Computed values

compound  system  functional  remark  stable charge state at the VBM of amorphous HfO2 [e]  charge state of lowest formation energy at the conduction band minimum of amorphous HfO2 [e]
V_O defect in the interface region of a-HfO2 on a-Al2O3  a-Al2O3 side, 0.9 Å from interface 1, local coordination 2 Al + 1 Hf  HSE  one site in one model; shallow levels aren't counted; a lower structure may be missing  2  0.00